r2SCAN predicts that BiRh3O6 (space group Cmmm) (at 600 K) has a cutoff frequency for 50% of the phonon heat transport of 58 cm-1 and a cutoff frequency for 90% of the phonon heat transport of 233 cm-1.

r2SCAN gives C54 titanium digermanide (space group Fddd, orthorhombic) (600 K) a cutoff frequency for 50% of the phonon heat transport of 76 cm-1 and a cutoff frequency for 90% of the phonon heat transport of 178 cm-1.

r2SCAN gives ScNbO4 (space group Pnc2) (at 300 K) a cutoff frequency for 50% of the phonon heat transport of 82 cm-1 and a cutoff frequency for 90% of the phonon heat transport of 233 cm-1.

r2SCAN predicts that neodymium oxysulphide (space group P-3m1, trigonal) (600 K) has a cutoff frequency for 50% of the phonon heat transport of 65 cm-1 and a cutoff frequency for 90% of the phonon heat transport of 142 cm-1.

r2SCAN predicts that fergusonite erbium orthotantalate (space group C2/c, monoclinic) (600 K) has a cutoff frequency for 50% of the phonon heat transport of 70 cm-1 and a cutoff frequency for 90% of the phonon heat transport of 384 cm-1.

r2SCAN predicts that YLF (lithium yttrium tetrafluoride) (300 K) has a cutoff frequency for 50% of the phonon heat transport of 58 cm-1 and a cutoff frequency for 90% of the phonon heat transport of 188 cm-1.

r2SCAN predicts that wulfenite (lead molybdenum oxide) (space group I41/a, tetragonal) (300 K) has a cutoff frequency for 50% of the phonon heat transport of 47 cm-1 and a cutoff frequency for 90% of the phonon heat transport of 326 cm-1.

r2SCAN gives Na2HfSi2O7 (space group P-1) (at 300 K) a cutoff frequency for 50% of the phonon heat transport of 60 cm-1 and a cutoff frequency for 90% of the phonon heat transport of 345 cm-1.

r²SCAN+rVV10 predicts that IrSbSe4 (space group C2/m) (at 600 K) has a cutoff frequency for 50% of the phonon heat transport of 59 cm-1 and a cutoff frequency for 90% of the phonon heat transport of 115 cm-1.

r²SCAN+U gives BaMgVF6 (space group P-31c, trigonal) (300 K) a cutoff frequency for 50% of the phonon heat transport of 45 cm-1 and a cutoff frequency for 90% of the phonon heat transport of 169 cm-1.

r2SCAN gives β′-Mg9Si5 (300 K) a cutoff frequency for 50% of the phonon heat transport of 60 cm-1 and a cutoff frequency for 90% of the phonon heat transport of 198 cm-1.

r²SCAN+U gives Ca2NiTiO6 (space group R-3) (at 300 K) a cutoff frequency for 50% of the phonon heat transport of 177 cm-1 and a cutoff frequency for 90% of the phonon heat transport of 383 cm-1.

r²SCAN+rVV10 gives Pd2CrO6 (space group P-1, triclinic) (300 K) a cutoff frequency for 50% of the phonon heat transport of 95 cm-1 and a cutoff frequency for 90% of the phonon heat transport of 217 cm-1.

r2SCAN predicts that m-zirconium(IV) oxide (600 K) has a cutoff frequency for 50% of the phonon heat transport of 104 cm-1 and a cutoff frequency for 90% of the phonon heat transport of 369 cm-1.

r²SCAN+U predicts that Ni(VO)2(PO4)2 (space group P21/c, monoclinic) (300 K) has a cutoff frequency for 50% of the phonon heat transport of 67 cm-1 and a cutoff frequency for 90% of the phonon heat transport of 242 cm-1.

r2SCAN gives strontium nitride bromide (space group R-3m, rhombohedral) (600 K) a cutoff frequency for 50% of the phonon heat transport of 66 cm-1 and a cutoff frequency for 90% of the phonon heat transport of 139 cm-1.